Compound; Space group; Functional; Result
CdI2-type VCl2; P-3m1; r2SCAN+U+rVV10; "average volume of vanadium atoms by Bader partitioning 11.2 Å^3; average volume of chlorine atoms by Bader partitioning 26.7 Å^3"
CaMg₃GeN₄; I4₁/a; r²SCAN; "average volume of calcium atoms by Bader partitioning 13.2 Å^3; average volume of magnesium atoms by Bader partitioning 5.2 Å^3; average volume of germanium atoms by Bader partitioning 9.3 Å^3; average volume of nitrogen atoms by Bader partitioning 19.0 Å^3"
Ru₄ZnP₂; Pnma; r²SCAN; "average volume of ruthenium atoms by Bader partitioning 14.6 Å^3; average volume of zinc atoms by Bader partitioning 11.2 Å^3; average volume of phosphorus atoms by Bader partitioning 11.9 Å^3"
TiCoIrGe; I-4m2; r²SCAN; "average volume of titanium atoms by Bader partitioning 8.8 Å^3; average volume of cobalt atoms by Bader partitioning 11.9 Å^3; average volume of iridium atoms by Bader partitioning 19.0 Å^3; average volume of germanium atoms by Bader partitioning 13.5 Å^3"
MnGeF₆; P2₁/c; r2SCAN+U; "average volume of manganese atoms by Bader partitioning 10.0 Å^3; average volume of germanium atoms by Bader partitioning 5.4 Å^3; average volume of fluorine atoms by Bader partitioning 14.6 Å^3"
ScTiRu2; P4/mmm; r²SCAN; "average volume of scandium atoms by Bader partitioning 9.8 Å^3; average volume of titanium atoms by Bader partitioning 9.3 Å^3; average volume of ruthenium atoms by Bader partitioning 21.0 Å^3"
KLiAg2Cl4; I222; r2SCAN+rVV10; "average volume of potassium atoms by Bader partitioning 20.0 Å^3; average volume of lithium atoms by Bader partitioning 3.5 Å^3; average volume of silver atoms by Bader partitioning 21.4 Å^3; average volume of chlorine atoms by Bader partitioning 29.7 Å^3"
HfNb₄Sb₄; I4/m; r²SCAN; "average volume of hafnium atoms by Bader partitioning 16.1 Å^3; average volume of niobium atoms by Bader partitioning 17.4 Å^3; average volume of antimony atoms by Bader partitioning 27.7 Å^3"